{"formula": "NaCl-type VH", "xc": "r2SCAN+rVV10", "net magnetization [μB per atom]": 0.06}